r2SCAN meta-GGA predicts that Rh₄Ca₂Ge₃Sb (P-4m2) has a NN Rh–Ge separation of 2.45 Å, a NN Rh–Sb separation of 2.56 Å and a NN Ca–Rh separation of 3.26 Å.

r²SCAN+U shifted to the HSE06 gap gives Rh2O3(II)-type iron sesquioxide a RI (long-wavelength limit) of 2.42, a clamped-ion dielectric permittivity ε(∞) of 5.86, an index of refraction n for 589 nm light of 2.59, an optical anisotropy Δn in the long-wavelength limit of 0.110, a refractive-index anisotropy at 589 nm of 0.146 and a constringence of 10. Experimentally, Fe2O3 (hematite, R-3c) has a refractive index of 3 and a size of the birefringence of 0.28 (at 589 nm, approximate). Experimentally, Fe2O3 (α, R-3c) has an electronic permittivity of 7 (in the basal plane, 298 K, infrared-active phonon modes).

r²SCAN+rVV10 predicts that C18H13BrN2O (P-1) has a formation enthalpy of -0.02 eV per atom.

r2SCAN meta-GGA gives Ta₄CrS₈ (P6₃/mmc) a formation enthalpy of -1.27 eV per atom.

r2SCAN meta-GGA gives Hf2ZrIrAu2Ga3 (Amm2) a reflectivity for light of wavelength 450 nm of 44 %, a reflectivity for light of wavelength 550 nm of 47 %, a reflectivity for light of wavelength 633 nm of 49 % and a reflectivity for light of wavelength 650 nm of 50 %.

r2SCAN meta-GGA predicts that RuMgO₄ (Pnc2) has an average atomic basin volume of magnesium from Bader analysis of 4.6 Å3, an average atomic basin volume of ruthenium from Bader analysis of 9.3 Å3 and an average atomic basin volume of oxygen from Bader analysis of 12.3 Å3.

r2SCAN meta-GGA gives lithium yttrium molybdate (P-1) a B/G of 1.93, a longitudinal sound velocity of 4.44 km s⁻¹, a transverse sound velocity of 2.46 km s⁻¹, a mean sound velocity v_m of 2.74 km s⁻¹, a T_D of 347 K and a κ_L,min of 0.94 W/m·K.

r2SCAN meta-GGA predicts that NbTiLaGe₂ (I-4m2) has a mean net atomic charge of La from Bader analysis of 1.48 e, a mean net atomic charge of Ti from Bader analysis of 1.09 e, a mean net atomic charge of Nb from Bader analysis of 0.35 e and a mean net atomic charge of Ge from Bader analysis of -1.46 e.

r2SCAN meta-GGA predicts that SrLiP (P-6m2) has a NN Li–P separation of 2.47 Å and a NN Li–Sr separation of 3.26 Å.

r²SCAN+U predicts that NiCaO₃ (R-3c) has an imaginary part of the interband dielectric function at 3 eV of 5.4 and an imaginary part of the interband dielectric function at 5 eV of 1.4.

r2SCAN meta-GGA gives Os₄EuB₄ (P4₂/n) a magnetization of 0.59 T and a spin polarisation at the Fermi level of -1 %.

r2SCAN meta-GGA predicts that UHg₂PbO₆ (R-3) has a conduction-band effective mass along c of 26 mₑ.

r2SCAN meta-GGA gives Nb₂Lu₂O₇ (Fd-3m) an average atomic basin volume of lutetium from Bader analysis of 11.6 Å3, an average atomic basin volume of niobium from Bader analysis of 10.9 Å3 and an average atomic basin volume of oxygen from Bader analysis of 12.6 Å3.

r2SCAN meta-GGA gives AuAgLa₂Si₂ (P-6m2) a shear modulus G of 44.8 GPa, a Young modulus of 115 GPa, a Poisson's ratio ν of 0.28, a crystal density of 7.51 g/cm^3, a bulk modulus B of 84.9 GPa and a universal anisotropic index of 0.32.

r2SCAN meta-GGA predicts that Zr2CoNi6 (C2/m) has a formation enthalpy of -0.36 eV per atom.

r2SCAN meta-GGA predicts that Ti4Ni2C (Fd-3m) has a Ti 3d partial density of states at the Fermi level per eV per Ti atom of 1.09, a Ni 3d partial density of states at the Fermi level per eV per Ni atom of 0.60 and a C 2p partial density of states at the Fermi level per eV per C atom of 0.046.

r2SCAN meta-GGA predicts that CuSrAs₂ (I4/mmm) has a lightness in the CIE L*a*b* color space of 78, an a* (CIELAB colour) of 11, a CIELAB yellow-blue coordinate b* of 23 and a CIE 1976 a,b chroma of 25.

r²SCAN+U gives LiFeSe₂O₈ (C2/m) a NN Se–O separation of 1.60 Å, a NN Fe–O separation of 1.97 Å and a NN Li–O separation of 1.99 Å.

r2SCAN meta-GGA gives Ti2WRh9 (P4/mmm) an absorption cross section per unit volume of a small sphere in water from 400 to 700 nm of 5.7 μm²/μm³ and an absorption cross section per unit volume of a small sphere in water from 700 to 1350 nm of 2.5 μm²/μm³.

r2SCAN meta-GGA gives Pt₈NiMn₂ (C2/m) a bulk resistivity times mean free path along the axis where the product is largest of 22.8 ×10⁻¹⁶ Ω m² and a degree of transport spin polarisation of 8 %.

r2SCAN meta-GGA gives RhTcGdSi₂ (I-4m2) a magnetic moment on the gadolinium atom of 7.13 Bohr magnetons and a magnetic moment on the technetium atom of 0.05 Bohr magnetons.

r²SCAN+rVV10 gives Bi₃SnAg₄Ba₂ (P-4m2) a crystal density of 8.55 g/cm^3.

r2SCAN meta-GGA predicts that Zn₆AuPd₅ (Cmmm) has an avg. Im ε_inter for λ from 800 to 2500 nm of 16.

r²SCAN+rVV10 predicts that C₁₁H₁₄N₂O₄ (P-1) has an effective mass of electrons of 41.00 mₑ.